Formula & Space group & Case & Theory & Calculated band gap [eV] \\
\hline
Mg2CoZn3 & R-3m, rhombohedral & - & BLYP & 0.00 \\
HfZrNi2Si2Ge2 & Pm & 2 + 2 superlattice & r²SCAN+rVV10 & 0.00 \\
1T-HfTe2 & P-3m1 & - & DFT (LDA) & 0.00 \\
Cu4InSb & F-43m & - & DFT-HSE06 & 0.00 \\
V6GaIr & Pm-3, cubic & (1,1) superlattice & PBEsol+DMFT & 0.00 \\
Zr2MoWSe8 & Pm, monoclinic & (1,1) superlattice & v2-sregTM & 0.00 \\
Ba3PtPd8 & R-3m, rhombohedral & - & MS1 & 0.00 \\
Ta2Pd & I4/mcm, tetragonal & - & DFT (LDA) & 0.00 \\